Simulation summary

- WC-type NbN(11-20) surface, 10.4 Å film: PBE work function 4.07 eV [measured: NbN (phase not stated): work function 3.92 eV]
- MgCd2Zn3O6 [Pm]: PBE volume 11.7 Å³/atom
- LiBeAs(100) surface [P4/nmm], 7.5 Å film: HSE06@PBE calculated band gap 1.94 eV
- GaAlN2 [Cm], neutral Al interstitial, 36-atom cell: PBEsol net spin moment of the cell 1 μB, largest spin moment on one atom 0.052 μB